CaLu2O4 (Cmcm), at 300 K by r²SCAN -> κ_L along a 9.9 W/(m K), κ_L,b 5.6 W/(m K), lattice thermal conductivity along [001] 5.2 W/(m K)
Cu3CrS4 (P-43m) by r²SCAN -> heat of formation -0.50 eV per atom
F4SbTl (P21/c, #14) by r²SCAN -> Δa/a (%) per 1% ΔV/V 0.06, percent change in lattice parameter b per 1% change in volume 0.36, Δc/c (%) per 1% ΔV/V 0.50
Cu2BeSiTe4 (I-42m), holes by HSE06 + spin-orbit coupling -> peak τ-scaled power factor σS²/τ at 300 K 4.8 ×10¹⁰ W/(m K² s), peak τ-scaled power factor σS²/τ at 600 K 18 ×10¹⁰ W/(m K² s), peak τ-scaled power factor σS²/τ at 900 K 40 ×10¹⁰ W/(m K² s)
glaserite-type K3O8ScV2, hole carriers by HSE06 + spin-orbit coupling -> 600 K Seebeck coefficient when doped to 1e+18 carriers per cubic centimeter 816 μV/K, 600 K Seebeck coefficient when doped to 1e+19 carriers per cubic centimeter 618 μV/K, 600 K Seebeck coefficient when doped to 1e+20 carriers per cubic centimeter 420 μV/K, 600 K Seebeck coefficient when doped to 1e+21 carriers per cubic centimeter 222 μV/K
Ag3O4Sb (P4122, #91) by r²SCAN (remark: has imaginary modes; may be too low, without LO-TO splitting) -> highest phonon frequency ω_max 635 cm^-1
AsP3Si2Zn2 (C2, #5), temp. 300 K by r²SCAN -> κ_L along a 24 W/(m K), κ_L,b 21 W/(m K), lattice thermal conductivity along [001] 25 W/(m K)
La4Rh3 (I-43d, #220) by r²SCAN -> highest phonon frequency ω_max 142 cm^-1, mean vibrational frequency 79 cm^-1, Debye temperature from the mean lattice vibrational frequency 152 K, widest phononic band gap 0 cm^-1, vibrational zero-point energy 14.7 meV/atom, specific heat at constant volume at 298 K 0.199 J/(g K)
AsInO3 (R3m, #160), CB electrons by HSE06 + spin-orbit coupling -> 600 K Seebeck coefficient when doped to 1e+18 carriers per cubic centimeter -485 μV/K, 600 K Seebeck coefficient when doped to 1e+19 carriers per cubic centimeter -290 μV/K, 600 K Seebeck coefficient when doped to 1e+20 carriers per cubic centimeter -118 μV/K
β-mercuric chromate, CB electrons by r²SCAN + spin-orbit coupling -> 600 K Seebeck coefficient when doped to 1e+18 carriers per cubic centimeter -688 μV/K, 600 K Seebeck coefficient when doped to 1e+19 carriers per cubic centimeter -490 μV/K, 600 K Seebeck coefficient when doped to 1e+20 carriers per cubic centimeter -294 μV/K, 600 K Seebeck coefficient when doped to 1e+21 carriers per cubic centimeter -124 μV/K
9R-barium ruthenate (R-3m, #166) by PBEsol+U -> highest polar LO phonon frequency 726 cm^-1
aluminum iodate (P63, #173) by r²SCAN -> ε_∞ 3.77, ε_ionic 3.93, refractive index 1.94, birefringence magnitude 0.089, sub-bandgap reflectance 0.102, α_el 21.2 Å³ per formula unit
As4In2SnZn (I-42m, #121), CB electrons by HSE06 + spin-orbit coupling -> 600 K Seebeck coefficient when doped to 1e+18 carriers per cubic centimeter -192 μV/K, 600 K Seebeck coefficient when doped to 1e+19 carriers per cubic centimeter -73 μV/K
ZnBeTe2 (P-4m2), holes by HSE06 + spin-orbit coupling -> 300 K Seebeck coefficient when doped to 1e+18 carriers per cubic centimeter 376 μV/K, 300 K Seebeck coefficient when doped to 1e+19 carriers per cubic centimeter 205 μV/K, 300 K Seebeck coefficient when doped to 1e+20 carriers per cubic centimeter 97 μV/K, 300 K Seebeck coefficient when doped to 1e+21 carriers per cubic centimeter 28 μV/K
FInO4Se (C2/m, #12) by r²SCAN (remark: has imaginary modes; without LO-TO splitting) -> highest phonon wavenumber at q = 0 (without LO–TO splitting) 945 cm^-1
sulvanite-type copper niobium sulfide by r²SCAN -> frequency-pressure slope of the highest phonon mode 1.2 cm-1/GPa, Gruneisen parameter of the highest phonon mode 0.12, minimum phonon Gruneisen parameter with a low-frequency cutoff of 50 cm-1 -0.03, bulk modulus B 43 GPa
Mg3O11Ta6 (P-3m1, #164) by r²SCAN -> phonon free energy at 50 K 66 meV/atom, phonon free energy at 100 K 65 meV/atom, phonon free energy at 200 K 58 meV/atom, phonon free energy at 298 K 43 meV/atom, phonon free energy at 600 K -39 meV/atom, phonon free energy at 1000 K -203 meV/atom
B6CrO18ScSr6 (R-3, #148), temp. 300 K by r²SCAN+U -> frequency below which phonons contribute 50% of κ_L in 100 nm grains 63 cm^-1, frequency below which phonons contribute 90% of κ_L in 100 nm grains 216 cm^-1
Cu2ZnGeSe2S2 (Fmm2), at 300 K by r²SCAN -> grain-interior phonon thermal conductivity parallel to a at 100 nm grain size 3.1 W/(m K), lattice thermal conductivity κ_L of an individual 100 nm crystallite along the b axis 3.2 W/(m K), intragrain lattice thermal conductivity along c for a grain size of 100 nm 2.3 W/(m K)
AlLa3S7Zn (P63, #173) by r²SCAN -> highest phonon frequency ω_max 487 cm^-1, highest long-wavelength LO phonon frequency ω_LO 487 cm^-1, mean vibrational frequency 202 cm^-1, Debye temperature from the mean lattice vibrational frequency 388 K, widest phononic band gap 63 cm^-1, vibrational zero-point energy 37.6 meV/atom
AgPdInO4 (Imma), at 300 K by r²SCAN -> frequency below which phonons contribute 50% of κ_L in 100 nm grains 110 cm^-1, frequency below which phonons contribute 90% of κ_L in 100 nm grains 312 cm^-1
CrO8P2Sn (P21/m, #11), temp. 600 K by r²SCAN+U -> lattice heat conductivity 2.3 W/(m K), isotope-pure lattice thermal conductivity (LTC) 2.3 W/(m K), polycrystalline lattice thermal conductivity (100 nm grain size) 1.9 W/(m K), lattice thermal diffusivity 0.80 mm²/s, isochoric heat capacity Cv 2.91 MJ/(m³ K), heat-capacity-weighted anharmonic phonon linewidth as a percentage of frequency 4.1
Cd2ZnS3 (Imm2) by r²SCAN -> specific heat at constant volume at 298 K 0.357 J/(g K)
Au3O4 (P21/c, #14) by r²SCAN -> mean onsite force constant of the gold atoms 343 N/m, mean onsite force constant of the oxygen atoms 188 N/m